DFT results

r2SCAN gives a neutral Al-on-Ru antisite in MoRu4Al3 in P4/mmm (32-atom cell) a mean outward displacement of first-shell atoms from the defect site of 0.061 Å and a maximum atomic displacement in the host lattice of 0.104 Å. PET-OMat-S (machine-learned potential) gives Ag3Rh3Co6Al4 in Cm (remark: doubtful: the cell and its end members may not have kept one structure) a ΔE_mix vs. Pm Rh3Co3Al2 and Pm Ag3Co3Al2 of 82.32 meV/atom. HSE06 gives Al_Ga (q = 0) in Al7GaP8 in P3m1, No. 156 (64 atoms per supercell, pure elements as reference) (remark: doubtful: it includes the strain energy of another functional's geometry) an energy of formation of -0.44 eV. PBEsol gives a neutral F interstitial in InCrGaF6 in C2 (27-atom cell, from the pure elements) an energy of formation of -3.52 eV. SOGGA gives the (100) surface of NpOSe in P4/nmm (5.7 Å film) (remark: doubtful: it includes the strain energy of another functional's geometry) a surface energy per unit area of 1.25 J m⁻². CAM-B3LYP gives Se_Hg (q = 0) in Ga2HgSe3Te in P1, No. 1 (cell size N_atoms = 35) a computed largest energy gap near the Fermi level of 4.142 eV and a computed energy of the lowest unoccupied state relative to the highest occupied state of 4.142 eV. MACE-MPA-0 (machine-learned potential) gives a neutral Pt-on-Ag antisite in MnPt2Ag in P4/mmm (32-atom cell, from the pure elements) an energy of formation of 0.05 eV. r2SCAN gives Sn_Al in AlFe2Mn in I4/mmm, No. 139 (1 of 8 replaced) (remark: doubtful: it includes the strain energy of another functional's geometry) a substitution energy of 2.97 eV. r2SCAN gives Pb substituting for Ge (next to 5 Ni and 4 Pt) in PtNi3Ge2 in P4mm (1 in 8) an electronic density of states near the Fermi level (within about 0.4 eV) of 0.315 states/eV per atom. HISS+SOC predicts that the (100) surface of Mg2LaZn4 in I4/mmm (10.4 Å film) has an E_vac − E_F of 4.15 eV. HSE06 predicts that Fr5HF4 in I4/m has a computed band gap of 3.77 eV. HSE06+D3(BJ) gives VSn3S3Se5 in Pm (remark: doubtful: the run may have ended in a false, metastable or unconverged electronic or spin state) a computed band gap of 0.00 eV.